Within r²SCAN, silicon-site gallium (next to 3 Ni and 6 Ti) in NiTiSi (P-62m, No. 189) (substituted fraction x = 1/9) is found to have a substitution energy of 1.04 eV. Within HSE, the alpha-TeO2 (100) surface (9.7 Å slab) is found to have an E_vac − E_CBM of 2.37 eV. Within PET-OMat-S (machine-learned potential), the Zn3Au2Nb (110) surface (P4/mmm, No. 123) (8.1 Å slab) is found to have a surface formation energy of 1.12 J/m2. Within GGA-PBEsol, indium-site tin in InAg3 (P6_3/mmc, No. 194) (substituted fraction x = 1/6) is found to have an electronic DOS in a window of about ±0.4 eV centered on the Fermi energy of 0.305 states/eV per atom.